First-principles data

With r²SCAN+rVV10, we obtain for the reaction Si-C + H2S → Si-SH + H-C of one molecule with one Si-C bond in amorphous silicon oxycarbide with 9% C and no H (modelled as Si42C10O64) (at one 1.88 Å bond picked as typical, with the attacked Si bonded to 2 O and 2 C, and the leaving C to 4 Si at angles of 87°, 109° and 139° to the bond, in the product) (remark: the glass is a bond-switching model) a Si(attacked)–C(leaving) distance of 2.89 angstrom, a Si–S_mol distance at the attacked Si of 2.23 angstrom, a r(S_mol···H_transferred) of 2.10 angstrom and a distance between the leaving C and the transferred H of 1.09 angstrom.